First-principles data

At the DFT (r2SCAN) level, CoPt2NiSi4 (space group Pm, no. 6) (at 6 GPa) shows a cell volume per atom of 13.0 Å³/atom.

At the DFT-PBE level, Ti3Mo3Al2C4 (space group P3m1) (+1% biaxial strain in the (10-10) plane) shows a cell volume per atom of 12.6 Å³/atom.

According to r²SCAN+D3(BJ), LaAs3O8 (space group Cm, no. 8) has a calculated lowest direct band-gap energy E_dir of 2.990 eV.

Experimentally, Si0.5Ge0.5 (alloy, amorphous) has an optical gap of 1.45 eV (film, hydrogenated a-Si,Ge:H, about 50 at.% Ge, glow discharge, Tauc plot). According to DFT-PBEsol, wurtzite SiGe has a calculated band gap of 0.35 eV.

At the DFT-PBEsol level, SnGeSiN4 (space group Pm) (+1% uniaxial strain along [100], other dimensions held) shows an average electron effective mass of 0.28 m_e.

According to DFT-PBEsol, Hf5TiN6 (space group P4/mmm, no. 123) (+2% uniaxial strain along [100], other dimensions held) has an avg. NN distance r_NN of 2.205 angstrom, a shortest bond length from Hf to its first coordination sphere of 2.138 angstrom and a longest Hf–X distance (X = first-shell neighbor) of 2.290 angstrom.

At the DFT-PBE level, Ta5Cr3Al2C6 (space group P3m1, no. 156) (+3% biaxial strain in the (0001) plane) (remark: doubtful) shows a net magnetic moment μ of 0.33 μB per atom.

According to PW91, cubic PbZrO3 (space group Pm-3m, no. 221) has a calculated lowest direct band-gap energy E_dir of 2.467 eV.